Computed values

| Compound | Space group | System | Theory | Theoretical widest gap near the Fermi level [eV] | Theoretical gap between filled and empty levels [eV] | lab value |
|---|---|---|---|---|---|---|
| γ-cuprous bromide | F-43m, #216 | - | LDA+U | 1.123 | 1.123 | band gap = 3.0 eV (zincblende, direct, approximate) |
| ordered Hf<sub>0.25</sub>Zr<sub>0.75</sub>O<sub>2</sub> | Amm2, #38 | - | HSE06@PBE | 6.174 | 6.174 | - |
| Hg2Zn3S5 | P1 | - | HSE03 | 1.161 | 1.161 | - |
| Ge<sub>2</sub>PBr | - | substitutional Te impurity at the Br site (TeBr) in a sheet, 25% Te | PBE | 0.555 | 0.000 | - |